DFT results

We ran r2SCAN meta-GGA on a 2D slab of TiS3 (titanium trisulfide) and found that its ionization energy is 5.57 eV.
Measurements on SrF2 (Fm-3m) find an ionisation energy of 10.96 eV (printed as work function, Fermi energy plus half the gap). When the (111) surface of cubic SrF2 in Fm-3m (10.1 Å film) is calculated with PBEsol+D3(BJ), the ionization energy is 7.70 eV.
We ran DFT (PBE) on the (11-20) surface of InGaAlSb3 in P3m1 (4.5 Å film) and found that its ionization energy is 4.92 eV.
We ran LAK on the (001) surface plane of B1 scandium nitride (9.0 Å thick film) and found that its ionization energy is 3.79 eV.
When the (110) surface of SnGe in F-43m (4.3 Å film, hydrogen-capped) is calculated with PBE+D3(BJ), the ionization energy is 4.87 eV.
We ran DFT-LDA on a 2D slab of MoSe2 (molybdenum diselenide) and found that its ionization energy is 5.46 eV.
When the (11-20) surface of Al3N2As in P3m1 (8.2 Å film) is calculated with DFT (PBE), the ionization energy is 4.01 eV.
When a sheet of Si4H (with F for the outermost H) is calculated with DFT (PBE), the ionization energy is 6.62 eV.